Calculated properties

Formula, System, Method, Remark, ΔETS (vs. separated reactants) [eV], Reaction barrier from the adsorbed state [eV]
clean (111) facet of Cu, "reaction [C8H17S]* + Hf(NMe2)4 → NMe2* + [C8H17S]Hf(NMe2)3 (Hf(NMe2)4 = tetrakis(dimethylamido)hafnium) at a full inhibitor layer of 1-octanethiol (bound by OctSH → C8H17S* + ½ H2; 6.1 per nm²), less one molecule per cell,, 1.48 nm² surface unit cell", rev-vdW-DF2//r2SCAN+rVV10, "not checked against measurements; from a constrained structure, not a true saddle", 5.60, 6.14